AlMg$_6$Zn (space group #38) was studied in PBEsol, where its atomic volume equals 20.3 A^3/atom.
Within r2SCAN, Hg6S5Se (space group P31m) (remark: doubtful: two programs disagree under PBEsol) is found to have an atomic volume of 26.6 A^3/atom.
AgCd2InS4 (space group I-42m) (at 6 GPa) was studied in PBE0, where its atomic volume equals 23.1 A^3/atom.
Within MS2, HfZr2B6 (space group P6/mmm) is found to have an atomic volume of 10.0 A^3/atom.